Zr$_3$Zn$_2$Ga$_4$ in C2/m was studied in DFT (r2SCAN), where its bare plasma frequency ω$_{pl}$ equals 3.17 eV, its root-mean-square Fermi velocity equals 5.04 ×10⁵ m/s, its ρ$_0$ × λ equals 26.1 ×10⁻¹⁶ Ω m², its min. plasma freq. equals 2.41 eV, its maximum plasma frequency equals 4.21 eV and its ρλ along the most favorable axis equals 16.0 ×10⁻¹⁶ Ω m².
Mg$_6$AuGa$_2$ in Immm was studied in DFT (r2SCAN), where its bare plasma frequency ω$_{pl}$ equals 4.62 eV, its root-mean-square Fermi velocity equals 6.59 ×10⁵ m/s, its ρ$_0$ × λ equals 16.8 ×10⁻¹⁶ Ω m², its min. plasma freq. equals 4.28 eV, its maximum plasma frequency equals 5.08 eV and its ρλ along the most favorable axis equals 13.9 ×10⁻¹⁶ Ω m².